{"formula": "Ti₂Cu₃Al", "sg": "P6₃/mmc", "xc": "DFT-HSE06", "calculated band gap Eg [eV]": 0.00}
{"formula": "PdPtCuAl", "sg": "Fmmm", "xc": "PET-OMAD-S (machine-learned potential)", "bulk modulus B [GPa]": 185}
{"formula": "ZrS₂Br₂", "sg": "C2/m", "case": "2D slab, 1L", "xc": "DFT (LDA)", "CBM depth below vacuum [eV]": 4.71}
{"formula": "Pb₂Sn₂SeTe₂S", "sg": "Pm", "xc": "DFT-PBEsol", "ρ_calc [g/cm3]": 7.201, "average nearest-neighbor distance [angstrom]": 2.959, "cell length a [angstrom]": 7.537, "cell length b [angstrom]": 4.346, "lattice constant c [angstrom]": 14.55, "cell angle beta (conventional cell) [deg]": 99.92}